When TeO2 (tellurium(IV) oxide) [Fdd2] is calculated with r2SCAN+rVV10, the pressure dependence of the mean index of refraction d⟨n⟩/dP is 19.30 10⁻³ per GPa, the maximum acousto-optic figure of merit M2 for longitudinal waves is 27.6 10⁻¹⁵ s³/kg and the max. Brillouin FOM (n⁷p²/ρv) is 360.8 10⁻⁹ m² s/kg.
When La3Sn [Pm-3m] is calculated with DFT-r2SCAN, the volumetric mass density is 6.91 g/cm³, the atomisation energy per atom is 4.32 eV atom⁻¹ and the DOS at the Fermi level is 1.238 per eV per atom.
When Na2TiWO6 [P31c] is calculated with DFT-HSE06, the volume per atom is 12.4 Å³ per atom.
When RbTl3Br4 [Im-3m] is calculated with DFT-HSE06, the theoretical direct band gap is 2.63 eV.